{"compound": "an isolated pair of neutral Mg and Zr atoms", "system": "lowest electronic state found, classical scattering by the repulsive part of the potential, by centre-of-mass energy", "method": "scalar-relativistic r²SCAN", "remark": "not checked against measurements", "σ_MT(E = 100 eV) [Å²]": 3.72, "σ_MT(E = 300 eV) [Å²]": 2.04, "σ_MT(E = 1000 eV) [Å²]": 0.993, "σ_MT(E = 3000 eV) [Å²]": 0.462}
{"compound": "gas-phase reaction e + Mo(CO)4(N2) → CO⁺ + Mo(CO)3(N2) + 2e", "method": "ωB97M-V//ωB97X-D3(BJ)", "remark": "not checked against measurements", "thermochemical onset at 0 K [eV]": 15.69}
{"compound": "conversion of adsorbed Hf(NH2)Br to adsorbed Hf(HBr)(NH) on the Hf/N-terminated HfN(100) surface", "method": "harmonic transition-state theory on r²SCAN+rVV10//rev-vdW-DF2", "remark": "the same calculation in rev-vdW-DF2 missed its lab check on barriers; the program warned about an electronic state; a pose with a barely broken bond is lower; probably too high; only an estimate, as no saddle converged", "log10 k_r (s⁻¹) for the reverse reaction at 300 °C": 13.1}
{"compound": "aqueous reaction HF + [SiH(OH)(BH3)(SiH3)]⁻ → [SiF(OH)(BH3)(SiH3)]⁻ + H2", "system": "undissociated molecules at 1 mol/L in pure water, no explicit solvent", "method": "DLPNO-CCSD(T)/CBS//B3LYP-D4 plus ωB97M-V/SMD solvation", "remark": "ωB97M-V favors borates' fluorination far too much, to judge by measurements; the continuum hydrates HF too weakly; continuum solvation is poor at so high a charge", "Gibbs free energy of reaction at 25 °C [kJ/mol]": -117.8}